Calculated properties

With PBEsol, we obtain for LaGaO3 (space group Imma) a relative total energy (Pm3̄m phase taken as zero) of -51.49 meV atom⁻¹.
Calculations on bcc Sn (space group Im3̄m) with LDA (remark: doubtful: it includes the strain energy of another functional's geometry) yield a relative total energy (Pm3̄m phase taken as zero) of 22.86 meV atom⁻¹.
Calculations on cubic PbHfO₃ (Pmmm initial structure) with r²SCAN yield a relative total energy (Pm3̄m phase taken as zero) of 0.00 meV atom⁻¹.
With PBEsol, we obtain for YAlO3 (space group R-3c) a relative total energy (Pm3̄m phase taken as zero) of -102.4 meV atom⁻¹.
With SevenNet-l3i5 (machine-learned potential), we obtain for PbZrO₃ (space group Amm2) a relative total energy (Pm3̄m phase taken as zero) of -50.18 meV atom⁻¹.
With MACE-MPA-0 (machine-learned potential), we obtain for KNbO₃ (space group Amm2) a relative total energy (Pm3̄m phase taken as zero) of -12.54 meV atom⁻¹.
Calculations on Bi-V with r²SCAN (remark: doubtful: it includes the strain energy of another functional's geometry) yield a relative total energy (Pm3̄m phase taken as zero) of 148.6 meV atom⁻¹.
With PBE, we obtain for orthorhombic perovskite SrZrO₃ (space group Pnma) a relative total energy (Pm3̄m phase taken as zero) of -46.23 meV atom⁻¹.
Calculations on tausonite (SrTiO₃) (Pmmm initial structure) with r²SCAN (remark: doubtful: it includes the strain energy of another functional's geometry) yield a relative total energy (Pm3̄m phase taken as zero) of 0.01 meV atom⁻¹.
Calculations on cubic CaZrO₃ (initial space group Cmmm) with WC (remark: doubtful: it includes the strain energy of another functional's geometry) yield a relative total energy (Pm3̄m phase taken as zero) of -0.01 meV atom⁻¹.
Calculations on SrSnO₃ (space group Imma) with LDA (remark: doubtful: it includes the strain energy of another functional's geometry) yield a relative total energy (Pm3̄m phase taken as zero) of -47.94 meV atom⁻¹.
With RPBE, we obtain for BaTiO3 (space group Amm2) a relative total energy (Pm3̄m phase taken as zero) of -24.04 meV atom⁻¹.
With r²SCAN, we obtain for cubic BaZrO₃ (P4mm starting geometry) (remark: doubtful: it includes the strain energy of another functional's geometry) a relative total energy (Pm3̄m phase taken as zero) of -0.01 meV atom⁻¹.
With GFN1-xTB (tight binding), we obtain for rocksalt PbSe (space group Fm3̄m) a relative total energy (Pm3̄m phase taken as zero) of -208.8 meV atom⁻¹.
Calculations on cubic BaSnO₃ (space group Pm3̄m) (Amm2 symmetry before relaxation) with PBEsol yield a relative total energy (Pm3̄m phase taken as zero) of -0.01 meV atom⁻¹.
With r²SCAN, we obtain for tetragonal NaNbO₃ (space group P4/mbm) a relative total energy (Pm3̄m phase taken as zero) of -18.60 meV atom⁻¹.
With PBEsol, we obtain for wurtzite GaSb (space group P63mc) (started as Cmc21) a relative total energy (Pm3̄m phase taken as zero) of -220.7 meV atom⁻¹.